Calculated properties

* bare Ru(0001) versus amorphous TiO2 with 4.1 OH per nm², initial uptake of bis(2,4-dimethylpentadienyl)ruthenium with no inhibitor, precursor at 10 Pa: transition-state theory on optB88-vdW//r2SCAN+rVV10 (no better than guessing on published processes) (remark: r2SCAN+rVV10 missed its lab check on sticking probabilities; first steps on ideal surfaces, not a film's selectivity; one patch of a glass that a learned potential made; this approach missed its lab check on selectivity; uptake on Ru(0001) may be too high; uptake on TiO2 may be too high) log10 of the ratio of the uptake rate on Ru(0001) to that on TiO₂ at 150 °C 0.1, log10 of the ratio of the uptake rate on Ru(0001) to that on TiO₂ at 250 °C 0.1, log10 of the ratio of the uptake rate on Ru(0001) to that on TiO₂ at 350 °C 0.1